DFT results

the reaction Ru(PhEt)(chd)* + O* → Ru(cyclo[C(CH2CH2)CHCHCHCHCH])(chd)* + OH* on Ru(10-15) precovered with 5.9 O per nm², 1.69 nm² cell, PhEt: ethylbenzene, chd: 1,3-cyclohexadiene | rev-vdW-DF2 (remark: this method missed its lab check on clean surfaces' barriers; a bond is so stretched that an adsorbate may be little more than its pieces; the layer rearranges into a higher form than its reference, and a lower one may exist; the barrier may be far too high, as the path may not begin at the reactant's lowest pose; the search may have missed a lower arrangement of the layer) | activation energy relative to the separately adsorbed reactants: 2.33 eV
hydrogen-assisted abstraction MoOF<sub>4</sub>* + H* → MoOF<sub>3</sub>* + HF* on Mo(110) precovered with 10.7 H per nm², lateral cell area: 1.12 nm² | r²SCAN+rVV10//rev-vdW-DF2 (remark: the same calculation in rev-vdW-DF2 missed its lab check on clean surfaces' barriers; the barrier may be too high, as the path starts above the reactants' lowest state; the barrier may be too low, as DFT didn't follow the whole path) | activation energy relative to the separately adsorbed reactants: 1.77 eV
the reaction H2O* + O* → 2 OH* on Rh(111) precovered with 11.9 O per nm², 1.01 nm² cell | rev-vdW-DF2 (remark: this method missed its lab check on clean surfaces' barriers; the layer rearranges into a higher form than its reference, and a lower one may exist; the top lies below the separated reactants or products) | activation energy relative to the separately adsorbed reactants: 0.67 eV | reverse reaction barrier with respect to separately adsorbed products: -0.06 eV | transition-state energy relative to that on the clean surface, both referenced to the gas phase: 1.47 eV
elementary step NH<sub>3</sub>* + Cl* → NH<sub>2</sub>* + HCl* on Al/Ru-terminated RuAl(110) | optB88-vdW//rev-vdW-DF2 (remark: the same calculation in rev-vdW-DF2 missed its lab check) | activation energy relative to the separately adsorbed reactants: 1.57 eV
reaction Zr(N(CH3)2)2* + H* → Zr(N(CH3)2)* + HN(CH3)2* on Al-terminated D023-ZrAl3(110) | RPBE//rev-vdW-DF2 (remark: the saddle is only one stage's, and another may be higher; DFT didn't follow the whole path) | activation energy relative to the separately adsorbed reactants: 0.97 eV
reaction Ir(hfac)(CO)2* + H* → Ir(CO)2* + Hhfac* on Ir(211), Hhfac: hexafluoroacetylacetone (enol), hfac: hexafluoroacetylacetonate | r²SCAN+rVV10//rev-vdW-DF2 (remark: the same calculation in rev-vdW-DF2 missed its lab check; the path may rise further; only an estimate, as no saddle converged) | activation energy relative to the separately adsorbed reactants: 1.40 eV
surface step Al(C<sub>2</sub>H<sub>5</sub>)<sub>3</sub>Cl* + NiCl* → Al(C<sub>2</sub>H<sub>5</sub>)<sub>2</sub>Cl* + Ni(C<sub>2</sub>H<sub>5</sub>)Cl* on the aluminum-terminated (100) face of NiAl | RPBE//rev-vdW-DF2 (remark: the saddle is only one stage's, and another may be higher; DFT didn't follow the whole path) | activation energy relative to the separately adsorbed reactants: 0.76 eV
surface step Al(CH<sub>3</sub>CH(CH<sub>2</sub>)CH<sub>3</sub>)3* + CuCl* → Al(CH<sub>3</sub>CH(CH<sub>2</sub>)CH<sub>3</sub>)3Cl* + Cu* at θ-CuAl<sub>2</sub> (101), Al/Cu termination | optB88-vdW//rev-vdW-DF2 (remark: the same calculation in rev-vdW-DF2 missed its lab check; only an estimate, as no saddle converged) | activation energy relative to the separately adsorbed reactants: 0.44 eV
surface step Ni(CH<sub>3</sub>)Cl* + H* ⟶ NiCl* + CH<sub>4</sub>* on Ni<sub>2</sub>Al<sub>3</sub>(10-11) terminated by Al | r²SCAN+rVV10//rev-vdW-DF2 (remark: the same calculation in rev-vdW-DF2 missed its lab check; the saddle is only one stage's, and another may be higher; DFT didn't follow the whole path) | activation energy relative to the separately adsorbed reactants: 1.22 eV
the reaction Ti(CH3)Cl3* + Si* → Ti(CH3)Cl2* + SiCl* on Si/Ti-terminated C54-TiSi2(131) (axes a < b < c) | rev-vdW-DF2 (remark: this method missed its lab check; the barrier may be too low, as DFT didn't follow the whole path) | activation energy relative to the separately adsorbed reactants: 0.99 eV
reaction CuH* + H* → Cu* + H2* on Al/Cu-terminated η2-CuAl(001) (axes b < c < a) | RPBE//rev-vdW-DF2 (remark: the saddle is only one stage's, and another may be higher; a lower minimum lies just before the saddle; DFT didn't follow the whole path) | activation energy relative to the separately adsorbed reactants: 0.89 eV